First-principles data

MgInGaO4 in R3m, No. 160, -2% biaxial strain in the (0001) plane by r2SCAN → lattice parameter a 3.276 Å, unit-cell edge length c 25.77 Å, volumetric mass density 5.676 g/cm^3, mean nearest-neighbour distance 1.972 Å, smallest first-neighbour distance of oxygen 1.892 Å, maximum distance from O to its first-shell neighbors 2.176 Å
Cd2Hg2Zn3Te7 in R3m, No. 160 by PBEsol0+SOC → theoretical band gap 1.3 eV